Simulation summary

formula & method & remark & ω_max(Γ) [1/cm] \\
\hline
CdI2-type Te2V & rVV10 & without LO-TO splitting & 248 \\